Simulation summary

Crystal; Space group; Method; E_f [eV atom⁻¹]
CuSn; P2_1/m, #11; DFT-r2SCAN; 0.1